## ClF₃(ads) on a-Al₂O₃, OH site density 7.2 /nm², coverage 0.90 per nm², reacted: split into OFCl (with O from the surface, unbound) and 2 × F (on Al), 2 Cl-F bonds opened
r²SCAN+rVV10 results
remark: not checked against measurements; one small patch, and a learned potential made the glass; the surface is metastable, as it has a lower form; other products may be lower
reactive adsorption energy from the gas (negative if exothermic): -2.61 eV